Simulation summary

Within SevenNet-l3i5 (machine-learned potential), AlPt2Mg (P4/mmm) is found to have a formation enthalpy of -1.0 eV per atom. Within PET-OMat-S (machine-learned potential), Ni5IrTaTi (Pmm2) is found to have a formation enthalpy of -0.5 eV per atom. PbSnZn2As4 (Ama2) was studied in HSE06, where its theoretical band gap equals 0.0 eV. LaSn2TaO6 (R-3) was studied in PBEsol, where its formation enthalpy equals -2.4 eV per atom. When VO2 (P21/c) is measured, the density is 4.65 g/cm³ (specific gravity). Within r2SCAN, VO2 (Cmcm) (remark: doubtful: the run may have ended in a false, metastable or unconverged electronic or spin state) is found to have a unit-cell edge length c of 6.170 angstrom, a crystallographic density D_x of 3.892 g/cm3, an average distance from each atom to its closest neighbor of 1.758 angstrom, a shortest V nearest-neighbour distance of 1.678 angstrom and a longest V–X distance (X = first-shell neighbor) of 2.025 angstrom. Li2BaSiO4 (I-42m) (+2% biaxial strain in the (100) plane) was studied in GW (G0W0@HSE06), where its strong-absorption onset (α = 10 μm⁻¹) equals 8.518 eV, its 589 nm reflectivity equals 6.056 %, its refractive index at a wavelength of 589 nm equals 1.653, its k at 589 nm equals 0.000, its refractive index at a wavelength of 193 nm equals 1.813 and its k at 193 nm equals 0.000. Within r²SCAN-L, Sn2HfSiO8 (Pmmn) is found to have an electron effective mass of 0.32 m_0. ReNbTa2Se8 (Pmm2) was studied in r²SCAN+rVV10, where its D(E) averaged from about 0.4 eV below to about 0.4 eV above E_F equals 0.364 states/eV per atom.